{"formula": "tetragonal SnZnNiCo", "sg": "P4mm", "case": "(001) biaxial strain, ε = +2.4%", "xc": "DFT (PBE)", "strain normal to the (001) plane [%]": -2.569}